First-principles data

[r2SCAN+rVV10] La3IrSb (Pnma, no. 62): Sb 5s electron count per atom (filled states) = 1.5, occupied Sb 5s band center relative to the Fermi level = -9.31 eV, Sb 5p electron count per atom (filled states) = 3.7, occupied Sb 5p band center relative to the Fermi level = -2.52 eV
[r2SCAN+rVV10] NiPdNbTe3 (P21/m): Ni 3d electron count per atom (filled states) = 8.9, occupied Ni 3d band center relative to the Fermi level = -2.12 eV, Pd 4d electron count per atom (filled states) = 9.3, occupied Pd 4d band center relative to the Fermi level = -3.17 eV, Nb 4d electron count per atom (filled states) = 4.3, occupied Nb 4d band center relative to the Fermi level = -2.69 eV
[DFT (r2SCAN)] LaMgReO6 (P312, no. 149): O 2p electron count per atom (filled states) = 4.9, centre of gravity of the occupied O 2p states with respect to the top of the valence band = -1.93 eV
[DFT (r2SCAN)] Sc3Ru2PtGa3 (P-62m, no. 189): Sc 3d electron count per atom (filled states) = 1.8, occupied Sc 3d band center relative to the Fermi level = -2.16 eV, Ru 4d electron count per atom (filled states) = 7.6, occupied Ru 4d band center relative to the Fermi level = -2.08 eV, Pt 5d electron count per atom (filled states) = 8.9, occupied Pt 5d band center relative to the Fermi level = -3.90 eV
[r2SCAN+rVV10] ScTe5 (Cmcm, no. 63): Sc 3d electron count per atom (filled states) = 1.9, occupied Sc 3d band center relative to the Fermi level = -1.87 eV, Te 5s electron count per atom (filled states) = 1.9, occupied Te 5s band center relative to the Fermi level = -10.98 eV, Te 5p electron count per atom (filled states) = 4.2, occupied Te 5p band center relative to the Fermi level = -2.59 eV
[DFT (r2SCAN)] TlBa2AcO5 (Cmc21, no. 36): Ac 6d electron count per atom (filled states) = 1.2, centre of gravity of the occupied Ac 6d states with respect to the top of the valence band = -1.78 eV, Ac 5f electron count per atom (filled states) = 0.5, centre of gravity of the occupied Ac 5f states with respect to the top of the valence band = -1.36 eV, O 2p electron count per atom (filled states) = 5.0, centre of gravity of the occupied O 2p states with respect to the top of the valence band = -1.40 eV
[DFT (r2SCAN)] Eu2Sc2Ge2O (I4/mmm, no. 139): Eu 5d electron count per atom (filled states) = 1.5, occupied Eu 5d band center relative to the Fermi level = -2.93 eV, Eu 4f electron count per atom (filled states) = 6.8, occupied Eu 4f band center relative to the Fermi level = -0.39 eV, Sc 3d electron count per atom (filled states) = 1.6, occupied Sc 3d band center relative to the Fermi level = -2.93 eV
[r2SCAN+rVV10] FrAlPo2 (C2/c, no. 15): Al 3p electron count per atom (filled states) = 1.8, centre of gravity of the occupied Al 3p states with respect to the top of the valence band = -4.26 eV, Po 6p electron count per atom (filled states) = 4.6, centre of gravity of the occupied Po 6p states with respect to the top of the valence band = -1.63 eV
[DFT (r2SCAN)] CaAgZn2Al2 (P-3m1, no. 164): Ag 4d electron count per atom (filled states) = 9.8, occupied Ag 4d band center relative to the Fermi level = -5.67 eV, Zn 3d electron count per atom (filled states) = 9.9, occupied Zn 3d band center relative to the Fermi level = -7.79 eV, Al 3p electron count per atom (filled states) = 3.1, occupied Al 3p band center relative to the Fermi level = -3.00 eV
[DFT (r2SCAN)] AgAu2 (Immm, no. 71): Ag 4d electron count per atom (filled states) = 9.9, occupied Ag 4d band center relative to the Fermi level = -4.59 eV, Au 5d electron count per atom (filled states) = 9.8, occupied Au 5d band center relative to the Fermi level = -4.26 eV
[DFT (r2SCAN)] Sc3NiPt2 (P-3m1, no. 164): Sc 3d electron count per atom (filled states) = 1.8, occupied Sc 3d band center relative to the Fermi level = -2.81 eV, Ni 3d electron count per atom (filled states) = 8.9, occupied Ni 3d band center relative to the Fermi level = -1.82 eV, Pt 5d electron count per atom (filled states) = 9.0, occupied Pt 5d band center relative to the Fermi level = -4.01 eV
[DFT (r2SCAN)] ZnSe (Fm-3m): Zn 3d electron count per atom (filled states) = 10, occupied Zn 3d band center relative to the Fermi level = -6.80 eV, Se 4p electron count per atom (filled states) = 5.2, occupied Se 4p band center relative to the Fermi level = -2.66 eV
[r2SCAN+U] cobalt blue (CoAl2O4): Co 3d electron count per atom (filled states) = 7.2, centre of gravity of the occupied Co 3d states with respect to the top of the valence band = -2.28 eV, Al 3p electron count per atom (filled states) = 0.7, centre of gravity of the occupied Al 3p states with respect to the top of the valence band = -4.60 eV, O 2p electron count per atom (filled states) = 5.2, centre of gravity of the occupied O 2p states with respect to the top of the valence band = -3.62 eV
[DFT (r2SCAN)] Sc4Pt5Cu (P4/mmm, no. 123): Sc 3d electron count per atom (filled states) = 1.8, occupied Sc 3d band center relative to the Fermi level = -3.07 eV, Pt 5d electron count per atom (filled states) = 9.0, occupied Pt 5d band center relative to the Fermi level = -3.74 eV, Cu 3d electron count per atom (filled states) = 9.8, occupied Cu 3d band center relative to the Fermi level = -2.57 eV
[DFT (r2SCAN)] HfNbCAs (P63mc, no. 186): Hf 5d electron count per atom (filled states) = 3.0, Nb 4d electron count per atom (filled states) = 4.1, occupied Nb 4d band center relative to the Fermi level = -3.29 eV, C 2p electron count per atom (filled states) = 3.3, occupied C 2p band center relative to the Fermi level = -3.97 eV, As 4s electron count per atom (filled states) = 1.5
[DFT (r2SCAN)] MgPdPt3 (P21/m, no. 11): Pd 4d electron count per atom (filled states) = 9.4, occupied Pd 4d band center relative to the Fermi level = -2.74 eV, Pt 5d electron count per atom (filled states) = 9.1, occupied Pt 5d band center relative to the Fermi level = -3.21 eV
[r2SCAN+U] MnSnO(PO4) (P-1, no. 2): Mn 3d electron count per atom (filled states) = 5.2, centre of gravity of the occupied Mn 3d states with respect to the top of the valence band = -2.17 eV, Sn 5s electron count per atom (filled states) = 1.0, centre of gravity of the occupied Sn 5s states with respect to the top of the valence band = -6.39 eV, Sn 5p electron count per atom (filled states) = 1.2, centre of gravity of the occupied Sn 5p states with respect to the top of the valence band = -4.54 eV
[DFT (r2SCAN)] Sc2MnGeC (P4/mmm): Ge 4p electron count per atom (filled states) = 3.4, occupied Ge 4p band center relative to the Fermi level = -2.68 eV, C 2p electron count per atom (filled states) = 3.6, occupied C 2p band center relative to the Fermi level = -3.40 eV
[DFT (r2SCAN)] Ba2Au3InGe4 (P-4m2, no. 115): Ba 5p electron count per atom (filled states) = 6.0, occupied Ba 5p band center relative to the Fermi level = -13.56 eV, Au 5d electron count per atom (filled states) = 9.6, occupied Au 5d band center relative to the Fermi level = -4.94 eV, In 5s electron count per atom (filled states) = 1.2, occupied In 5s band center relative to the Fermi level = -5.94 eV
[r2SCAN+rVV10] InGaAl2Br8 (P-3m1, no. 164): Al 3p electron count per atom (filled states) = 1.5, Br 4p electron count per atom (filled states) = 5.4, centre of gravity of the occupied Br 4p states with respect to the top of the valence band = -1.94 eV
[r2SCAN+rVV10] CsRb2Cd2Cl7 (I4/mmm, no. 139): Cl 3p electron count per atom (filled states) = 5.7, centre of gravity of the occupied Cl 3p states with respect to the top of the valence band = -1.14 eV
[r2SCAN+rVV10] C14H17ClN2OS2 (P-1, no. 2): N 2p electron count per atom (filled states) = 3.3, centre of gravity of the occupied N 2p states with respect to the top of the valence band = -5.83 eV, S 3p electron count per atom (filled states) = 4.1, centre of gravity of the occupied S 3p states with respect to the top of the valence band = -2.31 eV, Cl 3p electron count per atom (filled states) = 5.1, centre of gravity of the occupied Cl 3p states with respect to the top of the valence band = -3.45 eV
[DFT (r2SCAN)] BaYCuS3 (Cmcm, no. 63): Ba 5p electron count per atom (filled states) = 6.0, centre of gravity of the occupied Ba 5p states with respect to the top of the valence band = -12.84 eV, Y 4d electron count per atom (filled states) = 1.9, Cu 3d electron count per atom (filled states) = 9.7, centre of gravity of the occupied Cu 3d states with respect to the top of the valence band = -1.75 eV, S 3p electron count per atom (filled states) = 5.0
[r2SCAN+rVV10] C6H12N6O9Pb (P-1, no. 2): O 2p electron count per atom (filled states) = 4.6, centre of gravity of the occupied O 2p states with respect to the top of the valence band = -3.38 eV, N 2p electron count per atom (filled states) = 3.2, centre of gravity of the occupied N 2p states with respect to the top of the valence band = -5.97 eV, H 1s electron count per atom (filled states) = 0.6, centre of gravity of the occupied H 1s states with respect to the top of the valence band = -6.63 eV
[r2SCAN+rVV10] (C3H5ON2)(NO3) (Cc, no. 9): C 2p electron count per atom (filled states) = 2.7, centre of gravity of the occupied C 2p states with respect to the top of the valence band = -4.90 eV, H 1s electron count per atom (filled states) = 0.6, centre of gravity of the occupied H 1s states with respect to the top of the valence band = -7.16 eV, O 2p electron count per atom (filled states) = 4.5, centre of gravity of the occupied O 2p states with respect to the top of the valence band = -3.35 eV
[DFT (r2SCAN)] SrPt2Au3 (P6/mmm, no. 191): Pt 5d electron count per atom (filled states) = 9.3, occupied Pt 5d band center relative to the Fermi level = -2.21 eV, Au 5d electron count per atom (filled states) = 9.7, occupied Au 5d band center relative to the Fermi level = -4.39 eV
[r2SCAN+U+rVV10] CuHAsO4·H2O (P-1): As 4p electron count per atom (filled states) = 1.2, centre of gravity of the occupied As 4p states with respect to the top of the valence band = -5.27 eV, O 2p electron count per atom (filled states) = 5.0, centre of gravity of the occupied O 2p states with respect to the top of the valence band = -3.32 eV
[DFT (r2SCAN)] ScNiPdSn (F-43m): Sn 5s electron count per atom (filled states) = 1.4, occupied Sn 5s band center relative to the Fermi level = -8.44 eV, Sn 5p electron count per atom (filled states) = 3.2, occupied Sn 5p band center relative to the Fermi level = -3.60 eV
[DFT (r2SCAN)] BaAuGe3 (I4mm, no. 107): Ba 5p electron count per atom (filled states) = 6.0, occupied Ba 5p band center relative to the Fermi level = -13.81 eV, Au 5d electron count per atom (filled states) = 9.6, occupied Au 5d band center relative to the Fermi level = -5.33 eV, Ge 4s electron count per atom (filled states) = 1.6, occupied Ge 4s band center relative to the Fermi level = -8.34 eV
[DFT (r2SCAN)] FePdGa2 (P4/mmm, no. 123): Fe 3d electron count per atom (filled states) = 6.9, occupied Fe 3d band center relative to the Fermi level = -1.99 eV, Pd 4d electron count per atom (filled states) = 9.3, occupied Pd 4d band center relative to the Fermi level = -3.67 eV, Ga 4s electron count per atom (filled states) = 1.0, occupied Ga 4s band center relative to the Fermi level = -7.64 eV
[DFT (r2SCAN)] NiIrGe2 (Pmc21, no. 26): Ni 3d electron count per atom (filled states) = 8.9, occupied Ni 3d band center relative to the Fermi level = -2.32 eV, Ir 5d electron count per atom (filled states) = 8.1, occupied Ir 5d band center relative to the Fermi level = -3.26 eV, Ge 4s electron count per atom (filled states) = 1.5, occupied Ge 4s band center relative to the Fermi level = -9.24 eV
[DFT (r2SCAN)] Bi5Rh2O12 (C2/m): Bi 6s electron count per atom (filled states) = 1.8, occupied Bi 6s band center relative to the Fermi level = -8.97 eV, Bi 6p electron count per atom (filled states) = 1.2, occupied Bi 6p band center relative to the Fermi level = -4.63 eV, Rh 4d electron count per atom (filled states) = 7.0, occupied Rh 4d band center relative to the Fermi level = -3.24 eV